DFT results

crystal & system & functional & remark & E$_{seg}$ relative to the most stable site in bulk Ru (negative if bound) [eV] \\
\hline
interstitial O at the asymmetric 64° grain boundary (8 -9 1 12)/(3 2 -5 -18) in hcp Ru & site ranked 12 of 159 from the most stable by a learned potential, 0.8 solute atoms per nm² & r2SCAN & not checked against measurements; the solute changed the boundary's structure & -2.04 \\